{"formula": "hafnia", "sg": "Pca2₁, #29", "case": "(F_{O}–Sc_{Hf}) defect complex, charge +1, spin 1/2, on the O site with 3 Hf at a mean 2.10 Å, about C1 symmetry, nucleus: Hf with 7 O at 2.03 to 2.24 Å, 2.24 Å from the atom with the most spin", "xc": "r²SCAN on HSE06 geometries", "remark": "a lower, rearranged state exists; the electron may be partly the host's own; the isotropic part lacks core polarization", "isotropic component of the ¹⁷⁷Hf hyperfine tensor [MHz]": -15.2, "¹⁷⁷Hf anisotropic hyperfine parameter b (A∥ = a + 2b) [MHz]": -0.55}